First-principles data

Compound  Symmetry  Theory  Remark  Result
beta'-Mo₉O₂₆  -  HSE06  -  maximum on-site magnetic moment 0.13 Bohr magnetons; μ0M 0.02 T
La8Ge5Se  I-4  r2SCAN  the magnetic order is undecided  maximum on-site magnetic moment 0.09 Bohr magnetons; μ0M 0.05 T; abs(P(EF)) 37 %; min(E_non-FM) − EFM 2 meV per magnetic atom
Ti₆ZnSb  #187  r2SCAN  the magnetic order is undecided  maximum on-site magnetic moment 0.42 Bohr magnetons; μ0M 0.00 T; abs(P(EF)) 0.00 %; min(E_non-FM) − EFM -1 meV per magnetic atom
Ba₂MnZn₂As₂O₂  #139  r2SCAN  the magnetic order is undecided  maximum on-site magnetic moment 3.99 Bohr magnetons; μ0M 0.00 T; abs(P(EF)) 0.00 %; min(E_non-FM) − EFM -3 meV per magnetic atom